compound & symmetry & system & method & third-order force as a percentage of the second-order force for classical thermal displacements & percentage contribution of four-phonon processes to the scattering of heat-carrying phonons & coherence contribution to lattice thermal conductivity in percent \\
\hline
FePO4 & Cmcm & at 300 K & r²SCAN+U & 12 & 7 & 4 \\
MnV2TeO7 & P-1, triclinic & absolute temperature 300 K & r²SCAN+U & 15 & 5 & 7 \\
CaAl2As2 & R-3m & at 300 K & r²SCAN & 19 & 8 & 1 \\
MgMnTe2 & P-4m2, tetragonal & absolute temperature 300 K & r²SCAN+rVV10 & 23 & 31 & 0.00 \\
SrMgGe2O6 & C2/c, monoclinic & absolute temperature 300 K & r²SCAN & 16 & 4 & 8 \\
CsPr2Ag3Te5 & Cmcm, orthorhombic & absolute temperature 300 K & r²SCAN+rVV10 & 24 & 11 & 23 \\
Mn5Si3-type Y5Si3 & - & absolute temperature 300 K & r²SCAN & 15 & 8 & 4 \\
SrMnSeO6 & P312, trigonal & absolute temperature 600 K & r²SCAN+U & 17 & 9 & 6 \\